Computed values

HfO2:N in the monoclinic P21/c phase, N on 6.25% of the anion sublattice, compensating V_O on 3.12% of sites, Hf32O58N4 periodic cell, no epitaxial constraint, relaxed lattice by r2SCAN meta-GGA (remark: not checked against measurements) => average high-frequency dielectric constant ε_∞ 4.68
tetragonal polymorph of Hf0.5Zr0.5O2 (P42/nmc) with silicon replacing 6.25% of the host cations, coherent with the (001) plane of the polar phase at -3% biaxial strain, in its own most stable orientation, one SQS supercell (Hf15Zr15Si2O64) by GGA-PBEsol (remark: not checked against measurements; the tetragonal cell is distorted, and is tetragonal only on average) => average high-frequency dielectric constant ε_∞ 5.18
Hf0.5Zr0.5O2 in the polar orthorhombic Pca2_1 structure with Nb replacing 12.5% of the cations and 3.12% of the cation sites left empty for charge compensation, zero stress, one Zr14Hf13Nb4O64 special quasirandom structure (SQS) by DFT-LDA (remark: not checked against measurements) => average high-frequency dielectric constant ε_∞ 5.52
Gd,Sc-codoped t-ZrO2 (P42/nmc) with 3.12% Gd and 3.12% Sc on the cation sublattice and 1.56% of O sites vacant for charge compensation, zero stress, one Zr30GdScO63 special quasirandom structure (SQS) by GGA-PBEsol (remark: not checked against measurements) => average high-frequency dielectric constant ε_∞ 5.52
Sc-doped tetragonal (P42/nmc) ZrO2 with Sc on 6.25% of cation sites and compensating vacancies on 1.56% of O sites, coherent with the (111) plane of the polar phase at +2% biaxial strain, in its own most stable orientation, one SQS supercell (Zr30Sc2O63) by GGA-PBEsol (remark: not checked against measurements; the tetragonal cell is distorted, and is tetragonal only on average) => average high-frequency dielectric constant ε_∞ 5.43
tetragonal (P42/nmc) ZrO2 with Ti on 18.8% of the cation sites, stress-free, one quasi-random Zr26Ti6O64 cell by r2SCAN+rVV10 (remark: not checked against measurements; the tetragonal cell is distorted, and is tetragonal only on average) => average high-frequency dielectric constant ε_∞ 5.29
Sc- and Mo-codoped o-ZrO2 (Pca2₁), Sc at 6.25% and Mo at 3.12% of the cation sublattice, zero stress, one Zr29Sc2MoO64 special quasirandom structure (SQS) by HSE06 hybrid DFT (remark: not checked against measurements) => average high-frequency dielectric constant ε_∞ 4.70
tetragonal (P42/nmc) Hf0.25Zr0.75O2 with uncompensated vacancies on 4.69% of the O sites, stress-free, one quasi-random Zr24Hf8O61 cell by HSE06 hybrid DFT (remark: not checked against measurements) => average high-frequency dielectric constant ε_∞ 5.31